Crystal	Space group	Functional	Result
Cs3CdPu2S6	C2/m, monoclinic	r2SCAN+rVV10	Pu–S nearest-neighbor distance 2.76 Å; Cd–S nearest-neighbor distance 2.77 Å; Cs–S nearest-neighbor distance 3.46 Å
BiGa(SeO3)3	P212121, orthorhombic	r2SCAN	Se–O nearest-neighbor distance 1.69 Å; Ga–O nearest-neighbor distance 1.94 Å; Bi–O nearest-neighbor distance 2.21 Å
Ta3WB4	Amm2, orthorhombic	r2SCAN	distance between nearest boron atoms 1.87 Å; W–B nearest-neighbor distance 2.36 Å; Ta–B nearest-neighbor distance 2.37 Å
Ba3Ag4Sn2	C2/m, monoclinic	r2SCAN	Ag–Sn nearest-neighbor distance 2.74 Å; Ba–Ag nearest-neighbor distance 3.56 Å
CsPO2Cl2	Pnma, orthorhombic	r2SCAN	P–O nearest-neighbor distance 1.48 Å; P–Cl nearest-neighbor distance 2.07 Å; Cs–O nearest-neighbor distance 3.10 Å
MgAg2Zn	I-4m2, tetragonal	r2SCAN	Ag–Zn nearest-neighbor distance 2.79 Å; Mg–Ag nearest-neighbor distance 2.79 Å
Cu4InGa	C2/m, monoclinic	r2SCAN	Cu–Ga nearest-neighbor distance 2.42 Å; distance between nearest copper atoms 2.48 Å; Cu–In nearest-neighbor distance 2.63 Å
Pt3BBi	C2/m, monoclinic	r2SCAN	Pt–B nearest-neighbor distance 2.17 Å; Pt–Bi nearest-neighbor distance 2.84 Å
FeIr5Al6	Cmmm, orthorhombic	r2SCAN	Fe–Al nearest-neighbor distance 2.51 Å; Ir–Al nearest-neighbor distance 2.54 Å
Zr2MnRu	P4/mmm, tetragonal	r2SCAN	Zr–Mn nearest-neighbor distance 2.84 Å; Zr–Ru nearest-neighbor distance 2.84 Å
Fe3Rh4Pt	Pmma, orthorhombic	r2SCAN	Fe–Rh nearest-neighbor distance 2.61 Å; Rh–Pt nearest-neighbor distance 2.66 Å
Sr2ScGeS5	Cmc21, orthorhombic	r2SCAN	Ge–S nearest-neighbor distance 2.25 Å; Sc–S nearest-neighbor distance 2.46 Å; Sr–S nearest-neighbor distance 3.01 Å